Task: estimate the r2SCAN+rVV10 result for a film of Bi4Ge3O12(100) [I-43d] on CaTe(100) [Fm-3m].
Answer: work of separation 0.958 J/m², shortest distance across 2.17 Å and interface dipole 1.44 eV

Q: What does r2SCAN+rVV10 give for a film of Cs2TeBr6(111) [Fm-3m] on PbSe(111) [Fm-3m]?
A: The work of separation is 0.219 J/m², the shortest distance across is 3.37 Å and the interface dipole is -0.0121 eV.

Q: What does r2SCAN+rVV10 give for a film of Bi(0001) [R-3m] on AlGaAs2(100) [P-4m2] [zincblende (110)] (remark: this method failed a lab check: work of separation)?
A: The work of separation is 0.459 J/m².

Q: What does r2SCAN+rVV10 give for a film of TlBiTe2(0001) [R-3m] on GaAs(111)B [F-43m]?
A: The work of separation is 0.501 J/m², the shortest distance across is 2.70 Å and the interface dipole is -1.11 eV.